Within HSE06+D3(BJ), a neutral missing selenium atom in Zr3Se2Te4 (P-3m1) (36 atoms per supercell) is found to have a density of electronic states g(E) within roughly 0.4 eV on either side of the Fermi level of 0.195 states/eV per atom.

Within DFT (PBEsol), neutral ruthenium on the vanadium site in Ru4VSi3 (P4/mmm) (32 atoms per supercell) is found to have a density of electronic states g(E) within roughly 0.4 eV on either side of the Fermi level of 0.610 states/eV per atom, a spin polarization near the Fermi level of 33.20 %, a net spin magnetisation per cell of 2.1 μ_B and a highest spin moment of any atom of 0.868 μ_B.

Within r2SCAN meta-GGA, a neutral missing molybdenum atom in Co5Mo (R-3c) (36 atoms per supercell) is found to have a density of electronic states g(E) within roughly 0.4 eV on either side of the Fermi level of 0.982 states/eV per atom, a spin polarization near the Fermi level of -48.23 %, a net spin magnetisation per cell of 46.05 μ_B and a highest spin moment of any atom of 1.948 μ_B.

Within r2SCAN meta-GGA, a neutral W vacancy (site 1 of 3) in W3Si5C8 (Pm) (64-atom cell) is found to have a density of electronic states g(E) within roughly 0.4 eV on either side of the Fermi level of 0.244 states/eV per atom.